First-principles data

According to r2SCAN+U, La2CoRuO6 (R-3) has an average volume per atom of 12.4 Å^3/atom.

At the PBE level, SnScSe2Cl (Pnma, No. 62) (no spin) shows an average volume per atom of 28.8 Å^3/atom.